r2SCAN gives B2FeNaO6 (C2/c) a formation energy of -1.95 eV/atom.